Calculated properties

## Ir3RhIn4 [Im-3m]
r2SCAN results
formation energy per atom: -0.2 eV per atom

## Zn₂PSe₄ [I4̄2m]
HSE06 results
remark: doubtful: it includes the strain energy of another functional's geometry
formation energy per atom: -0.3 eV per atom

## SiCl3 [R-3], at 8 GPa
PBEsol+D3 results
computed smallest direct gap: 4.449 eV

## AgCo₂BO₄ [I4̄2m]
r2SCAN results
remark: not the ground state
mean atomic volume: 10 Å³/atom

## Mn3GaN [P4/mmm]
r2SCAN results
remark: not the ground state
total magnetic moment per atom: 0.0 μB/atom

## Al₆AsPS₄ [C2/m]
HSE06 results
computed band-gap energy: 0.0 eV

## HfReS₂Te₂ [P3m1]
r2SCAN+rVV10 results
K0: 43 GPa

## Rh2CuGe [Fm-3m]
HSE06 results
remark: doubtful: it includes the strain energy of another functional's geometry
formation energy per atom: -0.6 eV per atom

## KBeSb [P6̄m2]
PET-MAD-S 1.6+D3(BJ) (machine-learned potential) results
stiffness matrix element C44: 16.35 GPa
Poisson's ratio (Voigt–Reuss–Hill average): 0.197
longitudinal wave speed cL in a polycrystal: 4.443 km/s
transverse sound velocity vt of the polycrystalline aggregate: 2.730 km/s
Debye temperature ΘD from the average sound velocity: 298.6 K

## V₂PdN [R3̄m]
r2SCAN+rVV10 results
density of states within about 0.2 eV of the Fermi energy: 0.820 states/eV per atom
mean carrier speed at the Fermi energy: 3.411 10⁵ m/s

## KBaSeI [P4/mmm]
PBEsol results
static dielectric constant κ: 11

## VGe [Cm], at 3 GPa
r2SCAN results
mean atomic volume: 15 Å³/atom

## Sr₂As₂O₂TeSe₂ [C2/m]
AK13 results
⟨ε∞⟩: 11.39
directionally averaged long-wavelength refractive index: 3.375

## Sc₂S₂Se [R3̄m]
PET-OMat-S+D3(BJ) (machine-learned potential) results
mean atomic volume: 22 Å³/atom

## Ba₂CoIn [R3m]
HSE06 results
density of states within about 0.2 eV of the Fermi energy: 0.879 states/eV per atom
mean carrier speed at the Fermi energy: 2.695 10⁵ m/s

## Na₅CuO₂Te [P4/mmm]
PET-MAD-S 1.6 (machine-learned potential) results
stiffness matrix element C44: 11.12 GPa
Poisson's ratio (Voigt–Reuss–Hill average): 0.278
longitudinal wave speed cL in a polycrystal: 4.303 km/s
transverse sound velocity vt of the polycrystalline aggregate: 2.387 km/s
Debye temperature ΘD from the average sound velocity: 290.6 K